Calculated properties

With rev-vdW-DF2, we obtain for Ta₅S₈ in #12 (under biaxial strain of +1.6% in the (100) plane) a density of states within about 0.4 eV of the Fermi energy of 0.390 states/eV per atom, an E_strained − E_unstrained of 6.833 meV atom⁻¹ and an average in-plane stress (tensile positive) of 3.792 GPa. Calculations on Ni₂VTiSi₄ in #123 (P4/mmm-ordered, unlike-pair fraction 33%) with PBEsol yield a magnetic moment per atom of 0.1 μB per atom. With LDA, we obtain for α-krypton difluoride (at a pressure of 1 GPa) a softest optical mode frequency at q = 0 (negative if unstable) of 168.7 cm⁻¹. With r2SCAN, we obtain for CuY₂Ge₆ in #38 (-1% uniaxial deformation along [010]) a density of states within about 0.2 eV of the Fermi energy of 0.206 states/eV per atom, an E_strained − E_unstrained of 0.912 meV atom⁻¹ and a stress along the uniaxial loading direction (positive for tension) of -1.460 GPa. Calculations on Mn₂BaNP in #63 (at a pressure of 7.5 GPa) with mBEEF (remark: not the ground state; doubtful: the result may owe much to the strain of another method's geometry) yield a magnetic moment per atom of 0.8 μB per atom. With r2SCAN, we obtain for RhCo2Ni2Al5 in P4/mmm an elastic tensor component C33 of 264.8 GPa, an elastic tensor component C44 of 142.9 GPa, an isotropic Poisson ratio (VRH) of 0.270, a v_L (polycrystal) of 7.075 km s⁻¹, a polycrystalline transverse sound velocity of 3.974 km s⁻¹ and a θ_D from the mean sound velocity of 577.1 K. Calculations on AgTeS₂ in #31 (at a pressure of 2 GPa) with MACE-MPA-0 (machine-learned potential) yield a cell volume per atom of 24 Å3/atom. Calculations on Cs₃ClBr₂ in #164 with r2SCAN yield a cell volume per atom of 47 Å3/atom. Calculations on Hg₂Pb₂SSe₃ in #156 with MVS yield a hole effective mass (harmonic mean over directions) of 0.574 m0. Calculations on Au₅Mn in #59 (under biaxial strain of -1.2% in the (100) plane) with PBEsol yield a unit cell dimension a of 3.961 Å, a unit-cell edge length b of 8.662 Å, a unit-cell parameter c of 5.773 Å, a ρ_calc of 17.43 g/cc, an average nearest-neighbor distance ⟨d_NN⟩ of 2.815 Å and a distance from manganese to the closest atom in its first coordination shell of 2.815 Å. Calculations on CoNaCs₂C₆N₆ in #225 (under biaxial strain of +1.2% in the (001) plane) with DD-r2SCANH yield a computed band-gap energy of 9.7 eV. With TASK, we obtain for Nb₂Ta₂Ti₂C₃ in #12 a density of states within about 0.2 eV of the Fermi energy of 0.430 states/eV per atom.